With PET-OMat-S (machine-learned potential), we obtain for Nb8Cr in I4/mmm a lowest Γ-point phonon frequency excluding acoustic modes (imaginary reported as negative) of 99.53 cm^-1.
With MACE-MPA-0 (machine-learned potential), we obtain for Zr2NiPd in Pmc2_1 a lowest Γ-point phonon frequency excluding acoustic modes (imaginary reported as negative) of 79.93 cm^-1.
Calculations on ScTiRu in P-62m with PET-OMat-S (machine-learned potential) yield a lowest Γ-point phonon frequency excluding acoustic modes (imaginary reported as negative) of 102.6 cm^-1.
With MACE-MPA-0 (machine-learned potential), we obtain for MgFeRh4Al2 in P4/mmm a lowest Γ-point phonon frequency excluding acoustic modes (imaginary reported as negative) of 127.1 cm^-1.
Calculations on CO2 in P4_2/mnm with r²SCAN+D3(BJ) yield a lowest Γ-point phonon frequency excluding acoustic modes (imaginary reported as negative) of 102.9 cm^-1.
Calculations on ScAuS2 in R-3m with PET-OMat-S (machine-learned potential) yield a lowest Γ-point phonon frequency excluding acoustic modes (imaginary reported as negative) of -62.43 cm^-1.
Calculations on urea (CH4N2O) in P-42_1m (at 2 GPa) with HSE06+D3 yield a lowest Γ-point phonon frequency excluding acoustic modes (imaginary reported as negative) of 31.70 cm^-1.
With MACE-MPA-0 (machine-learned potential), we obtain for Co4Ru3Al in Cm a lowest Γ-point phonon frequency excluding acoustic modes (imaginary reported as negative) of 49.05 cm^-1.
Calculations on Zr4TaC5 in I4/m with DFT-PBEsol yield a lowest Γ-point phonon frequency excluding acoustic modes (imaginary reported as negative) of 152.7 cm^-1.
Calculations on Sr2CaB6O12 in R-3 with MACE-MPA-0 (machine-learned potential) yield a lowest Γ-point phonon frequency excluding acoustic modes (imaginary reported as negative) of 103.3 cm^-1.
Calculations on IrSnSe4 in P2/m with rVV10 yield a lowest Γ-point phonon frequency excluding acoustic modes (imaginary reported as negative) of 76.68 cm^-1.
With SevenNet-l3i5 (machine-learned potential), we obtain for YHfTaO6 in P-31c a lowest Γ-point phonon frequency excluding acoustic modes (imaginary reported as negative) of 63.87 cm^-1.
Calculations on NaCa2BiO5 in Immm with MACE-MPA-0 (machine-learned potential) yield a lowest Γ-point phonon frequency excluding acoustic modes (imaginary reported as negative) of -97.69 cm^-1.
With PET-OMat-S (machine-learned potential), we obtain for Ti3Mo5 in P4/mmm a lowest Γ-point phonon frequency excluding acoustic modes (imaginary reported as negative) of 34.55 cm^-1.
With Stillinger-Weber (force field), we obtain for Cd2Zn3S3Se2 in R3m a lowest Γ-point phonon frequency excluding acoustic modes (imaginary reported as negative) of 50.48 cm^-1.
Calculations on Ta4CoW5 in P4/mmm with DFT-PBEsol yield a lowest Γ-point phonon frequency excluding acoustic modes (imaginary reported as negative) of 44.42 cm^-1.